PBE+D3(BJ) gives magnesium zinc oxide (MgZnO2) [No. 8] (remark: doubtful: it includes the strain energy of another functional's geometry) an energy relative to the Cm order with 56% unlike pairs of 0.744 meV/atom.